Calculated properties

* anion-substituted WZ Al0.67Sc0.33N ([P] = 4.17% of anions), stress-free, one quasi-random Al32Sc16P2N46 cell: DFT (PBEsol) √(C33^D/ρ) 8.67 km s⁻¹
* amorphous Al2O3 with 7.2 OH per nm², 1,3-dimethylimidazol-2-ylidene adsorbed, 1.11 nm² cell: transition-state theory on HSE06-D3(BJ)//r2SCAN+rVV10 (remark: not checked against measurements; one patch of a glass that a learned potential made; the slab has a lower form) activation energy of non-dissociative desorption at 250 °C (Arrhenius) 1.73 eV, log10 of the molecular desorption rate constant in s⁻¹ at 150 °C -2.7, log10 of the molecular desorption rate constant in s⁻¹ at 250 °C 1.3, log10 of the molecular desorption rate constant in s⁻¹ at 350 °C 4.0, log10 of the molecular desorption rate constant in s⁻¹ at 450 °C 5.9